Calculated properties

Q: What does ωB97M-V//ωB97X-D3(BJ) give for the gas-phase dissociation ZnMeEt⁺ → ZnMe⁺ + C2H5 (remark: not checked against measurements)?
A: The energy change on dissociation at 0 K is 1.67 eV.